compound  space group  case  functional  result  experimental value
MgHgS2(11-20)  R3m  4.1 Å film  DFT (PBE)  calculated bandgap 2.5 eV  -
orthorhombic cobalt ditelluride(010)  -  15.7 Å film  DFT (PBE)  average nearest-neighbor distance 2.536 Å; slab thickness between the outermost nuclei 14.58 Å; minimum atomic pair distance r_min 2.446 Å  -
LaOF  F-43m  (110) surface, 8.2 Å film  HSE06@PBE  CBM depth below vacuum 0.8 eV  -
hexagonal Na3Sb  P63/mmc  (0001) surface, 19.1 Å film  DFT-LDA  IP 3.0 eV  Na3Sb (P63/mmc): ionisation energy 3.1 eV (film, photoelectric threshold energy, photoemission threshold)
NiAs (nickel arsenide)  -  (11-20)-oriented film, about 7 Å thick, with Fe for the outermost Ni  AM05  total magnetic moment per atom 0.3 μB/atom  -
SnSi2CGe2  P3m1  P incorporated on the Ge sublattice (P(Ge)) (3-fold site), under -2% of biaxial strain in the (0001) plane (on the ordered crystal's own axes), 1 in 8  r2SCAN meta-GGA  substitution energy 0.1 eV  -
tetragonal calcium titanate perovskite  -  -  DFT (PBEsol)  ρ 4.071 g/cc; average nearest-neighbor distance 2.037 Å; unit-cell parameter a 5.345 Å; c 7.763 Å; average bond length from Ca to its 12 closest atoms 2.710 Å  a = 5.498, c = 7.783 Å (tetragonal, high-temperature phase, between 1498 and 1634 K); CaTiO3 (orthorhombic perovskite, Pnma): density 4.03 g/cm³
HfGeO4 (hafnium germanate)  Cmmm  -  DFT (PBE)  unit-cell parameter a 6.570 Å; b 6.713 Å; c 3.081 Å; ρ 7.700 g/cc; average nearest-neighbor distance 1.959 Å; minimum atomic pair distance r_min 1.914 Å  -
Ga3AlO6  Cm  neutral Ga vacancy (V(Ga)) (site 2 of 3), 40-atom cell, from the pure elements  DFT (PBE)  formation energy E_f 8.9 eV  -
Li2NbBiO6  R-3  (11-20) surface, 5.3 Å film  HSE06@PBE  calculated Eg (direct) 2.557 eV  -
TiAuAg2  P4/mmm  -  DFT (PBEsol)  volume 17 Å³ per atom  -
CdZrO3 (cadmium zirconate)  R3c  Nb incorporated on the Zr sublattice (Nb(Zr)), 1 in 6  DFT (PBEsol)  calculated widest band gap in the vicinity of the Fermi level 2.367 eV; calculated gap between the highest occupied and lowest unoccupied levels 0.000 eV  -
Hg2SSe  P3m1  Sb substituting for Se (site 2 of 3), 1 in 9  DFT (PBE)  substitution energy 1.2 eV  -
Sn2SO3  R-3m  neutral Sn vacancy (V(Sn)) (6-fold site), 24-atom cell, from the pure elements  DFT (PBEsol)  formation energy E_f 9.8 eV  -
VFeBi  F-43m  -  DFT (PBEsol)  unit-cell parameter a 5.857 Å  -
InGaN2  P3m1  Fe incorporated on the Ga sublattice (Fe(Ga)) (site 2 of 3), 1 in 9  DFT (PBE)  calculated gap between the highest occupied and lowest unoccupied levels 0.000 eV  -